DFT results

formula & space group & method & net magnetization [μB/atom] \\
\hline
MoGdSr₂O₆ & P2₁/c & r2SCAN+U & 0.00 \\